Q: What does LDA give for C replacing B (CB) in iron nickel boride (FeNiB) (Pnma, no. 62) (1-in-8 replacement) (remark: doubtful: it includes the strain energy of another functional's geometry)?
A: The energy of substitution is 1.61 eV.